Computed values

KBiO2 in No. 194 / PBE / mass density: 5.402 g/cc / avg. NN distance r_NN: 2.449 angstrom / lattice parameter a: 3.683 angstrom / cell parameter along the c axis: 14.66 angstrom / mean K-site bond distance (CN = 2): 2.452 angstrom
Co9Mn5 in No. 156 / PBEsol / mass density: 9.461 g/cc / avg. NN distance r_NN: 2.397 angstrom / lattice parameter a: 2.444 angstrom / cell parameter along the c axis: 27.32 angstrom / mean Mn-site bond distance (CN = 12): 2.420 angstrom
ScGaN2 in No. 74 / PBEsol / mass density: 5.722 g/cc / avg. NN distance r_NN: 2.146 angstrom / lattice parameter a: 6.209 angstrom / cell length b: 8.675 angstrom / cell parameter along the c axis: 6.150 angstrom
ZnSn2GeO4 in Cm / rev-vdW-DF2 / mass density: 5.999 g/cc / avg. NN distance r_NN: 2.020 angstrom / lattice parameter a: 4.989 angstrom / cell length b: 4.518 angstrom / cell parameter along the c axis: 10.98 angstrom / conventional-cell β: 100.5 °